First-principles data

Ba$_5$Ge$_3$O (112) (space group P4/ncc, tetragonal) / DFT-r2SCAN (remark: on (112), N next to Ba, H to Ba and O) / r2SCAN E$_{act}$ for NH$_3$_ads dissociation 0.51 eV / E$_{TS}$(NH$_3$ dissociation, r²SCAN) -0.18 eV
Ce20BiO42 (space group P-3, #147) / DFT-r2SCAN / cell volume per atom 13.4 A^3/atom
BaGa$_2$Si$_4$Te$_{12}$ (space group I422, tetragonal) / DFT-PBEsol / density 4.90 g/cm³ / E$_{compound}$ − E$_{competing}$ phases 35 meV per atom / total DOS at the Fermi energy 0.02 per eV per atom
Ga$_2$Li$_2$O$_{16}$TeW$_3$ (space group P2, monoclinic) / DD-r2SCANH with spin-orbit coupling / calculated band-gap energy 5.35 eV
Cl$_3$CuK$_2$ (space group Pnma, orthorhombic) / derived from HSE06, and from the study of self-trapping (r2SCAN+rVV10, with the carrier's self-interaction removed) / calculated bandgap minus the depth of the self-trapped hole (STH) level 3.07 eV
Cu$_4$MgP$_2$ (space group R$\bar{3}$m, rhombohedral) / DFT-r2SCAN / density 5.91 g/cm³ / E$_{compound}$ − E$_{competing}$ phases 66 meV per atom / atomisation energy per atom 3.64 eV/atom / total DOS at the Fermi energy 0.15 per eV per atom
AgLa$_3$Mg$_3$Ni$_2$ (space group P$\bar{6}$2m, hexagonal) / DFT-PBEsol / density 5.86 g/cm³ / total DOS at the Fermi energy 0.76 per eV per atom
AgZnGaTe3 (space group Cm) / r2SCAN+rVV10 / E$_b$ (hydrogenic donor) 9.2 meV / donor Bohr radius 66.2 Å / total (electronic + ionic) dielectric constant ε$_0$ for screening of a point charge 11.8
Hg$_4$In$_2$NZr$_2$ (0001) (space group P$\bar{3}$m1, trigonal) / r2SCAN+rVV10 / specific surface energy 0.58 J/m2
La$_2$O$_6$Te (space group P2$_1$2$_1$2$_1$, orthorhombic) / DFT-r2SCAN / density 6.11 g/cm³ / E$_{compound}$ − E$_{competing}$ phases -164 meV per atom / atomisation energy per atom 5.76 eV/atom
BiO$_7$ReZn (space group P$\bar{3}$, trigonal) / r2SCAN+rVV10 / K$_0$ 53 GPa
Au$_{12}$Ta (310) (space group Im$\bar{3}$, cubic) / DFT-r2SCAN / specific surface energy 1.01 J/m2
BeHfMgO$_4$ (space group Pnma, orthorhombic) / DFT-r2SCAN / density 6.13 g/cm³ / E$_{compound}$ − E$_{competing}$ phases 108 meV per atom / atomisation energy per atom 6.55 eV/atom
Ba$_3$Cu$_2$O$_5$Sc$_2$Se$_2$ (space group I4/mmm, tetragonal) / DFT-r2SCAN / ΔH$_f$ -2.62 eV/atom
ordered Mg$_{0.25}$Cd$_{0.75}$Te$_{0.25}$S$_{0.75}$ (space group P3m1, trigonal) / the study of doping limits (r2SCAN+rVV10, against HSE06's band edges) / p-type dopability limit above the valence band edge -0.81 eV / n-type doping limit below the conduction band minimum -0.24 eV
VO(PO4) (space group P4/n) / DFT-r2SCAN / shear modulus 43 GPa / Young modulus 97 GPa
Ge$_2$RhY (131) (space group Cmcm, orthorhombic) / DFT-r2SCAN (remark: on (131), next to Rh and Y) / r2SCAN energy of H$_2$ fragments coadsorbed on neighboring sites -0.29 eV
AlIrPt$_8$Zn$_2$ (113) (space group P4/mmm, tetragonal) / DFT-r2SCAN / r2SCAN molecular adsorption energy of H$_2$O -0.56 eV
Ca3LaGdTh3Br24 (space group Pm, monoclinic) / r2SCAN+rVV10 / E$_{compound}$ − E$_{competing}$ phases 34 meV per atom
Co$_{15}$Fe$_8$Ti$_8$ (space group F$\bar{4}$3m, cubic) / DFT-r2SCAN / ΔH$_f$ -0.26 eV/atom
C$_2$Nd$_{24}$O$_{35}$ (space group P$\bar{1}$, triclinic) / DFT-r2SCAN / density 7.07 g/cm³ / E$_{compound}$ − E$_{competing}$ phases 26 meV per atom
Cu$_2$NbRbS$_2$Se$_2$ (space group Ama2, orthorhombic) / r2SCAN+rVV10 / density 4.44 g/cm³ / atomisation energy per atom 4.34 eV/atom
As$_6$In$_5$LaSr$_2$ (space group P3m1, trigonal) / r2SCAN+rVV10 / density 5.58 g/cm³ / E$_{compound}$ − E$_{competing}$ phases 24 meV per atom / atomisation energy per atom 3.69 eV/atom
Cu$_{21}$IrMg$_{14}$Rh$_6$ (space group R$\bar{3}$, rhombohedral) / RPBE (remark: −1.09 eV on another face) / DFT-RPBE OH adsorption energy -0.64 eV